At the DFT-HSE06 level, Be₂Si₂SbAs₃ (space group C2) shows a mean distance between the antimony site and the 4 closest atoms of 2.472 Å.
At the DFT-r2SCAN level, In₃AlN₂Sb₂ (space group Cm) shows a mean distance between the antimony site and the 4 closest atoms of 2.909 Å.